{"formula": "LiSr2PaS5", "sg": "No. 36", "xc": "r2SCAN+rVV10", "volume [Å³ per atom]": 24.0}
{"formula": "Mg8Zn2Al", "sg": "No. 71", "xc": "r2SCAN", "unsigned quadrupole coupling constant (QCC) of Al [MHz]": 1.48, "highest pure quadrupole resonance frequency of aluminum [MHz]": 0.426}